crystal & case & theory & remark & Co impurity moment [μ_B] \\
\hline
Co at the (10-11)[1-210] symmetric tilt grain boundary in hcp Ru & substituting for Ru, 7.6 solute atoms per nm² & DFT-r2SCAN & the functionals differ on the solute's moment & 1.53 \\